Computed values

compound, space group, system, theory, remark, result
(101) surface of α-cristobalite SiO2 with a single-silanol density of 4.9 nm⁻², -, "Zr atom (in Cl2HOZr; bonded to O and 2 Cl, and to 2 O of the surface) of the adsorbed product of the step O-ZrCl3* + H2O → O-ZrCl2(OH)* + HCl (earlier: ZrCl4 binds at O-H and loses Cl as HCl), surface concentration Γ = 0.61 nm⁻²", PBEsol ΔSCF on r²SCAN+rVV10 geometries, not checked against measurements; the product may have lower forms; less sure for a transition metal in a compound, core-level Zr 3d5/2 binding-energy shift (relative to Zr bonded to 4 Cl in gaseous ZrCl4) -1.42 eV
Cu3Pt, Pm-3m, "APB on (001), displacement vector 1/2[110]", PBEsol on r²SCAN geometries, the same calculation in r2SCAN missed its lab check, fault energy -10.2 mJ/m²